Relaxed structures from a DFT study of the gas-phase protolysis Pt(CH3)2(cod) + CH3SH → Pt(CH3S)(CH3)(cod) + CH4; cod: 1,5-cyclooctadiene

They can include metastable forms and fragments. Learned potentials proposed many of the starting structures.

A free molecule (10 C, 18 H, 1 Pt and 1 S atoms, singlet), relaxed in ωB97X-D3(BJ):
30
pbc="F F F"
Pt -0.138 0.678 0.098
C -1.178 2.049 -1.016
H -1.984 2.495 -0.415
H -1.632 1.595 -1.913
H -0.513 2.864 -1.344
C -0.296 3.849 1.322
H -1.393 3.854 1.264
H 0.012 4.516 2.141
H 0.115 4.239 0.381
S 0.35 2.213 1.711
C -1.005 -0.984 -0.978
H -1.969 -0.629 -1.356
C 0.14 -0.528 -1.652
H -0.023 0.128 -2.514
C 1.514 -1.162 -1.609
H 1.573 -1.987 -2.342
H 2.232 -0.397 -1.947
C 1.932 -1.655 -0.212
H 3.031 -1.707 -0.167
H 1.577 -2.68 -0.038
C 1.447 -0.755 0.911
H 2.184 -0.072 1.345
C 0.276 -0.941 1.618
H 0.179 -0.417 2.573
C -0.771 -2.003 1.355
H -0.48 -2.945 1.855
H -1.698 -1.669 1.845
C -1.059 -2.254 -0.136
H -2.061 -2.697 -0.232
H -0.364 -2.999 -0.551
